crystal	symmetry	system	method	remark	energy per atom referenced to the Cm-ordered phase with 58% unlike pairs [meV atom⁻¹]
InGaSb2	Cm	Cm order with 54% unlike pairs	GGA-PBEsol	-	5.190
Sn<sub>4</sub>Se<sub>5</sub>S<sub>3</sub>	Cm	Cm ordered phase, 50% dissimilar pairs	r2SCAN+D3(BJ)	doubtful: it includes the strain energy of another functional's geometry	-0.560
CdZnO<sub>2</sub>	Cm	Cm ordered phase, 50% dissimilar pairs	HSE06+D3(BJ)	doubtful: it includes the strain energy of another functional's geometry	24.13
Hf4Se3S5	P3m1	-	HSE06	doubtful: it includes the strain energy of another functional's geometry	0.158